Simulation summary

Within r2SCAN, YbPt4Hg (F-43m) is found to have a site moments (Yb) of 0.42 μB.
Within r2SCAN, Fe4IrZr (F-43m, cubic) is found to have a site moments (Zr) of -0.41 μB, a site moments (Fe) of 2.73 μB and a site moments (Ir) of 0.85 μB.
Co2CuHf3 (P4/mmm, tetragonal) was studied in r2SCAN, where its site moments (Co) equals 1.46 μB and its site moments (Cu) equals -0.08 μB.
Ba2CuZnMn2F14 (C2/c) was studied in r²SCAN+U, where its site moments (Cu) equals -0.79 μB and its site moments (Mn) equals 3.26 μB.
EuI6LiRb2 (Fm-3m, cubic) was studied in r²SCAN+rVV10, where its site moments (Eu) equals 6.45 μB and its site moments (I) equals -0.06 μB.
Within r2SCAN, Ga2IrLi2RhTi2 (P-4m2, tetragonal) is found to have a site moments (Ti) of 0.49 μB and a site moments (Ga) of 0.04 μB.
Within r²SCAN+U+rVV10, KPuVCl6 (P-31c) is found to have a site moments (Pu) of 4.73 μB and a site moments (V) of 2.49 μB.
Within r²SCAN+U, O4VW (Pbcn, orthorhombic) is found to have a site moments (V) of 1.55 μB and a site moments (W) of 0.52 μB.